Simulation summary

Compound  Symmetry  System  Theory  Remark  Result
alpha-aluminum oxide  R3̄c  lanthanum–calcium complex (La_Al–Ca_Al), charge -1, atom: Al with 6 O at 1.78 to 2.04 Å, 3.0 Å from the defect  HSE06 ΔSCF on r2SCAN geometries  such values missed their lab check, which had only other elements  ΔE_B(Al 2p) relative to the perfect crystal -0.63 eV
monoclinic ZrO2  P21/c  Al on Zr's site next to Si on Zr's site, charge -1, atom: Al with 6 O at 1.86 to 2.00 Å, part of the defect  PBEsol ΔSCF on r2SCAN geometries  such values missed their lab check, which had only other elements  Al 2p core-level binding energy shift relative to substitutional Al on the Zr site in charge state -1 -0.20 eV